First-principles data

Q: What does HSEsol give for ThSi2-type YSi2 (space group I41/amd)?
A: The density of states within about 0.4 eV of the Fermi level is 0.328 states/eV per atom.

Q: What does optPBE-vdW give for indium substituting for bismuth in La4Bi2AsN2 (space group C2/m, No. 12) (1/6 substitution)?
A: The density of states within about 0.4 eV of the Fermi level is 0.280 states/eV per atom.